Computed values

cesium bismuth fluoride CsBiF6 (R-3, rhombohedral), -0.5% biaxial strain parallel to (0001)
functional: PET-OMat-S (machine-learned potential)
energy relative to the unstrained cell: 0.074 meV/atom
mean in-plane stress, positive in tension: -0.105 GPa